Simulation summary

a free-standing (101) film of 6 cation layers cut from tetragonal (P42/nmc) ZrO2, indexed on a 3.6 × 3.6 × 5.2 Å cell, bare, doped with 1 Ce for Zr per 45 Å² cell, dopants in the outermost cation layer | one-shot HSE06 on r2SCAN+rVV10 orbitals and geometries (remark: not checked against measurements; the k-mesh can miss a band edge) | ionisation energy (face near the dopants) 7.53 eV | ionisation energy (far face) 7.88 eV | electron affinity (face near the dopants) 2.88 eV | electron affinity (far face) 3.23 eV | calculated band gap (counting any surface states) 4.66 eV
(111)-oriented germanium in which every top surface atom carries one H atom, etch step (*Ge)GeHCl2 → *GeH + GeCl2(g) (GeCl2 leaving), computational cell spanning 1.25 nm² in the surface plane | HSE06-D3(BJ)//r2SCAN+rVV10 with a CCSD(T) cluster correction (remark: r2SCAN+rVV10 missed its lab check on barriers) | activation barrier 1.83 eV
a 3-atom Fe cluster on bare wurtzite ZnO(10-10), unreacted with the surface | DFT (PBEsol) (remark: the same calculation in r2SCAN+rVV10 missed its lab check; rests on an intact structure that is metastable against reacting with the surface) | energy of the heaped or upright form less the flat-lying form 1.04 eV
Ag (Fm-3m), Re on Ag's site at the coherent twin boundary on (111) | r2SCAN meta-GGA | magnetic moment of Re (on the site nearest the fault plane) 2.28 μB | magnetic moment of Re (far from the fault) 2.15 μB
tetragonal Al1 Ti1 (P4/mmm), freestanding 1.27-nm-diameter nanowire oriented along the [001] direction, indices of the four-atom cell, 32 atoms per repeat, Al16Ti16 | RPBE on rescaled r2SCAN geometries | density of states at the Fermi level 1.06 states/(eV atom)
F_O in amorphous In-Ga-Zn-O (In:Ga:Zn = 2:3:1), mean over 5 sites with 1 In + 1 Ga around the defect's anion | HSE06 hybrid DFT (remark: a learned potential made the glass; not checked against measurements; a lower hop is often missed; one hop doesn't show how mobile it is) | lowest single-hop barrier (charge +1, F moves to another place) 1.86 eV
SiH3CH3* → SiH2CH3* + H* on Cl-precovered Ni/Si-terminated NiSi(111) (6.9 Cl/nm²), 1.16 nm² of surface per periodic cell | r2SCAN+rVV10//rev-vdW-DF2 (remark: not checked against measurements; the layer rearranges into a higher form than its reference, and a lower one may exist) | reaction energy (each species adsorbed separately) -0.36 eV
adsorbed Zn(C2H5)F on Pt(111) | rev-vdW-DF2 | shortest bond from adsorbate Zn to surface Pt 2.66 Å | shortest bond from adsorbate F to surface Pt 2.17 Å | Zn-C bond length within the adsorbate 1.98 Å | longest C-H bond length within the adsorbate 1.11 Å | C-C bond length within the adsorbate 1.52 Å | Zn-F bond length within the adsorbate 1.96 Å